LaAlO3 (Imma, No. 74) | PET-OMAD-S (machine-learned potential) (remark: without LO-TO splitting) | top zone-centre optical mode 732 cm^-1
YPtZnAl2 (I4mm) | PET-MAD-S 1.6 (machine-learned potential) | ΔE_f -0.85 eV per atom
SrMgPCl (P3m1, No. 156) | GGA-PBEsol | incompressibility 45 GPa
Al2SSe2 (Imm2) | GGA-PBEsol | average electronic part of the relative permittivity 5.790 | polarization-averaged long-wavelength refractive index 2.406
RhCu (R-3m), on the lattice of PtCu | MS2 (remark: doubtful: the cells may be in different spin or electronic states, so their differences needn't come from the stated change) | D(E) averaged from about 0.2 eV below to about 0.2 eV above E_F 1.131 states/eV per atom | mean carrier speed at the Fermi energy 3.841 10⁵ m/s
BaPb4SnS6 (C2/m) | SCAN (remark: doubtful: it includes the strain energy of another functional's geometry) | ΔE_f -0.88 eV per atom
ordered Sc3Ta0.5Nb0.5O (Fm-3m, No. 225) | r²SCAN | V/N 17.3 Å³ per atom
SrCd2SnSi (I4mm) | GGA-PBEsol | ρ 6.191 g/cm^3 | average nearest-neighbor distance 2.833 Å | a-axis lattice constant 4.601 Å | unit-cell edge length c 11.64 Å | ⟨d⟩ from the Cd site to its 8 NNs 3.029 Å